Simulation summary

- beta-MnO2, Al_Mn defect, substituted fraction x = 1/8: WC density of states within about 0.4 eV of the Fermi level 0.293 states/eV per atom, spin polarisation near the Fermi level 9.77 %, net spin moment of the cell 2.591 μB, largest spin moment on one atom 2.445 μB
- Sc2Te (I4/mmm, #139), Sc_Te^{0} defect, supercell of 30 atoms: SOGGA density of states within about 0.4 eV of the Fermi level 1.040 states/eV per atom
- YMn4Si2 (Cmmm, #65), Si_Mn^{0} defect (6-fold site), supercell of 28 atoms: DFT (r2SCAN) (remark: doubtful: the cells may be in different spin or electronic states, so their differences needn't come from the stated change) density of states within about 0.4 eV of the Fermi level 0.575 states/eV per atom, net spin moment of the cell 10.16 μB
- MnAl6 (Cmcm, #63), Si_Al defect (site 2 of 3), 2.78% Si doping: DFT (r2SCAN) density of states within about 0.4 eV of the Fermi level 0.302 states/eV per atom
- HfWSi (Pnma, #62), Ga_W defect, substituted fraction x = 1/8: vdW-DF-cx density of states within about 0.4 eV of the Fermi level 0.411 states/eV per atom
- Mg2MoPd9 (P4/mmm), Zn substituting for Mg, 1 in 8: DFT (r2SCAN) density of states within about 0.4 eV of the Fermi level 0.725 states/eV per atom
- Ba2ScZrO6 (Fm-3m, #225), Zr_i^{0} defect, supercell of 30 atoms: SOGGA density of states within about 0.4 eV of the Fermi level 0.109 states/eV per atom
- Y2Ni3ZnGe4 (P-4m2): r2SCAN+SOC density of states within about 0.4 eV of the Fermi level 0.379 states/eV per atom